Calculated properties

Within r²SCAN+rVV10, layered hexagonal Zn₀.₆₇Mg₀.₃₃O with its layers held flat and S on 4.17% of the anion sites (0 GPa, Zn₃₂Mg₁₆O₄₆S₂ quasirandom supercell, single configuration) is found to have an effective coordination number of zinc of 4.3, a mean bond length at Zn sites of 2.035 Å, an effective coordination number of magnesium of 4.7, a mean bond length at Mg sites of 2.032 Å, an effective coordination number of oxygen of 4.5 and a mean bond length at O sites of 2.030 Å.
tin-doped zinc blende ZnO, 2.08% of cation sites, with vacancy compensation on 2.08% of cation sites (0 GPa, Zn₄₆SnO₄₈ quasirandom supercell, single configuration) was studied in r²SCAN+rVV10, where its effective coordination number of zinc equals 4.0, its mean bond length at Zn sites equals 1.964 Å, its effective coordination number of tin equals 4.0, its mean bond length at Sn sites equals 1.969 Å, its effective coordination number of oxygen equals 3.9 and its mean bond length at O sites equals 1.965 Å.
Within r²SCAN+rVV10, Zn,W-codoped polar orthorhombic ZrO₂ (Pca2₁) with 6.25% Zn and 6.25% W on the cation sites (0 GPa, Zr₂₈Zn₂W₂O₆₄ quasirandom supercell, single configuration) is found to have an effective coordination number of zinc of 5.5, a mean bond length at Zn sites of 2.121 Å, an effective coordination number of zirconium of 6.6, a mean bond length at Zr sites of 2.139 Å, an effective coordination number of tungsten of 6.3 and a mean bond length at W sites of 1.965 Å.
rock salt Zn0.67Mg0.33O with S on 2.08% of the anion sites (0 GPa, Zn₃₂Mg₁₆O₄₇S quasirandom supercell, single configuration) was studied in r²SCAN+rVV10, where its effective coordination number of zinc equals 5.9, its mean bond length at Zn sites equals 2.133 Å, its effective coordination number of magnesium equals 6.0, its mean bond length at Mg sites equals 2.107 Å, its effective coordination number of oxygen equals 5.9 and its mean bond length at O sites equals 2.121 Å.
Na-B co-doped wurtzite ZnO with 16.7% Na and 16.7% B on the cation sites (0 GPa, Zn₃₂Na₈B₈O₄₈ quasirandom supercell, single configuration) was studied in r²SCAN+rVV10, where its effective coordination number of zinc equals 3.7, its mean bond length at Zn sites equals 1.956 Å, its effective coordination number of sodium equals 4.0, its mean bond length at Na sites equals 2.216 Å, its effective coordination number of boron equals 3.1 and its mean bond length at B sites equals 1.406 Å.
Within r²SCAN+rVV10, zinc blende ZnS with Cd on 4.17% of the cation sites (stress-free, one quasi-random Zn46Cd2S48 cell) is found to have an effective coordination number of zinc of 4.0, a mean bond length at Zn sites of 2.327 Å, an effective coordination number of cadmium of 4.0, a mean bond length at Cd sites of 2.495 Å, an effective coordination number of sulfur of 4.0 and a mean bond length at S sites of 2.331 Å.